When Ni2GeSi (space group P21) (-0.5% biaxial strain in the (001) plane) is calculated with r2SCAN, the calculated E_gap is 0.00 eV.
When Li13Sn5 (space group P-3m1) (+0.8% uniaxial strain along [1-100]) is calculated with PBEsol, the calculated E_gap is 0.00 eV.